Simulation summary

At the DFT-HSE06 level, a Sr_{Ta} center in Ta2N (P-31m, #162) (1/18 substitution) shows a substitution energy E_sub of 4.0 eV.